Calculated properties

Compound; Method; Crystal binding energy relative to isolated atoms [eV per atom]; lab value
NaCl-type MgTe; AFQMC; 2.989; MgTe (phase not stated): cohesive energy = 571 kJ/mol, or 2.96 eV per atom (heats of formation)